Computed values

Within PBE+D3(BJ), AlInS3 [R-3c] is found to have a calculated electronic band gap of 1.0 eV. ZrWVC3 [P3m1] was studied in DFT-PBE, where its calculated electronic band gap equals 0.0 eV. Within GW (G0W0@PBE), cubic SrTiO3 [Pm-3m] (+1% biaxial strain in the (001) plane) is found to have a calculated electronic band gap of 3.1 eV. Measurements on unstrained SrTiO3 (Pm-3m) find a band gap of 3.2 eV (bulk). Within rev-vdW-DF2, Mo3WS8 [P6_3/mmc] is found to have a calculated electronic band gap of 0.8 eV. Within DFT-PBE, NbZr3N4 [Cmmm] (sheared by +2.25% between the [001] and [010] axes) is found to have a calculated electronic band gap of 0.0 eV. In4TeSeS2 [P3m1] was studied in HSE03, where its calculated electronic band gap equals 0.7 eV. Within HSE06@PBE, NaK5Se3 [P-62m] (P = 3 GPa) is found to have a calculated electronic band gap of 2.0 eV. Within DFT-PBEsol, SnPd2Si [Pmn2_1] is found to have a calculated electronic band gap of 0.0 eV.